{"compound": "LiGaBr4", "space_group": "P21/c", "method": "r2SCAN+rVV10", "u_rms(Br) along a at 298 K [Å]": 0.156, "b-axis RMS displacement of Br at 298 K [Å]": 0.174, "square root of the c-axis mean-square displacement (MSD) of Br at 298 K [Å]": 0.166}
{"compound": "SrScO(BO₃)", "space_group": "Pnma", "method": "r2SCAN", "u_rms(Sr) along a at 298 K [Å]": 0.073, "b-axis RMS displacement of Sr at 298 K [Å]": 0.081, "square root of the c-axis mean-square displacement (MSD) of Sr at 298 K [Å]": 0.081, "u_rms(Sc) along a at 298 K [Å]": 0.069, "b-axis RMS displacement of Sc at 298 K [Å]": 0.075, "square root of the c-axis mean-square displacement (MSD) of Sc at 298 K [Å]": 0.076}
{"compound": "V₂O₃(SeO₄)₂", "space_group": "C2/c", "method": "r2SCAN", "u_rms(O) along a at 298 K [Å]": 0.111, "b-axis RMS displacement of O at 298 K [Å]": 0.110, "square root of the c-axis mean-square displacement (MSD) of O at 298 K [Å]": 0.112}
{"compound": "LiPdAlF₆", "space_group": "P3̄1c", "method": "r2SCAN", "square root of the c-axis mean-square displacement (MSD) of F at 298 K [Å]": 0.103, "298 K rms displacement ⟨u_⊥c²⟩^(1/2) of fluorine atoms [Å]": 0.095}